At the PBEsol level, ordered Ge0.9Si0.1 (space group R3m) ((0001)-plane biaxial strain: -1.2%) shows a mean atomic volume of 22.1 Å³ per atom.

At the PBEsol level, a two-dimensional structure of TiSnS4 (biaxial in-plane strain ε = -1%) shows a work function Φ of 6.52 eV.

According to r2SCAN, ordered Hf0.25Zr0.75O2 (space group P-4m2) (+2.4% uniaxial deformation along [110]) has an a-axis lattice constant of 3.625 Å, a c of 10.40 Å, a mass per unit volume of 7.053 g/cm³, an average nearest-neighbour interatomic distance of 2.078 Å, a smallest first-neighbour distance of zirconium of 2.081 Å and a longest Zr bond length in the first coordination shell of 2.081 Å.

At the PBE level, PbHgSTe (space group R3m) shows an E_f of -0.15 eV/atom.

At the PET-OMat-S (machine-learned potential) level, ordered Zn0.75Hg0.25S (space group P3m1) shows a mean atomic volume of 21.8 Å³ per atom.

At the TASK level, ordered Al2S1.5Se1.5 (space group P2/m) (+1.5% uniaxial deformation along [100]) shows a mh* (harmonic average over directions) of 0.592 mₑ.

At the SevenNet-0 (machine-learned potential) level, ScBN2 (space group P-6m2) (remark: doubtful: it includes the strain energy of another functional's geometry) shows an E_f of -0.10 eV/atom.

At the MACE-MPA-0 (machine-learned potential) level, ordered Ga0.25Al0.75Sb (space group I212121) shows a mean atomic volume of 29.9 Å³ per atom.